{"compound": "ordered ZnSe0.75Te0.25", "space_group": "Amm2", "system": "V_Zn× (next to 4 Se), 32 atoms per supercell, pure elements as reference", "method": "LDA", "remark": "doubtful: it includes the strain energy of another functional's geometry", "formation enthalpy [eV]": 3.0}
{"compound": "Ta3TiC2Sn2", "space_group": "P3m1", "system": "N_i×, 32 atoms per supercell, pure elements as reference", "method": "r²SCAN", "formation enthalpy [eV]": 1.3}
{"compound": "CdHg5STe5", "space_group": "Cm", "system": "H_i×, 36 atoms per supercell, pure elements as reference", "method": "PBEsol", "remark": "doubtful", "formation enthalpy [eV]": 0.5}
{"compound": "Sr2Pd5P2", "space_group": "P4/mmm", "system": "V_P×, 36 atoms per supercell, pure elements as reference", "method": "BEEF-vdW", "remark": "doubtful: it includes the strain energy of another functional's geometry", "formation enthalpy [eV]": 1.6}
{"compound": "Rb3VCO8", "space_group": "Cm", "system": "v_O× (site 5 of 6), 26 atoms per supercell, pure elements as reference", "method": "PBEsol", "formation enthalpy [eV]": 0.2}
{"compound": "Zn2SnSe4", "space_group": "I-42m", "system": "V_Sn×, 35 atoms per supercell, pure elements as reference", "method": "r²SCAN", "formation enthalpy [eV]": 2.8}
{"compound": "Cs2NaBiCl6", "space_group": "Fm-3m", "system": "Bi_i×, 30 atoms per supercell, pure elements as reference", "method": "SevenNet-l3i5 (machine-learned potential)", "formation enthalpy [eV]": 2.2}
{"compound": "SrMg4Pd2", "space_group": "P42/mnm", "system": "neutral Pd vacancy, 28-atom cell, from the pure elements", "method": "PBEsol", "formation enthalpy [eV]": 1.8}
{"compound": "ZrRh8Sb2", "space_group": "Immm", "system": "H_i×, 33 atoms per supercell, pure elements as reference", "method": "PET-OMat-S (machine-learned potential)", "formation enthalpy [eV]": -0.4}
{"compound": "LaScC", "space_group": "Pmmn", "system": "N_i×, 36 atoms per supercell, pure elements as reference", "method": "MACE-MPA-0 (machine-learned potential)", "formation enthalpy [eV]": -2.4}
{"compound": "PuOsB4", "space_group": "Cmmm", "system": "V_B× (site 3 of 3), 24 atoms per supercell, pure elements as reference", "method": "PBEsol", "remark": "not the ground state", "formation enthalpy [eV]": 1.7}
{"compound": "Pt2Pd3Cu", "space_group": "P4/mmm", "system": "N_i×, 54 atoms per supercell, pure elements as reference", "method": "r²SCAN", "formation enthalpy [eV]": 1.7}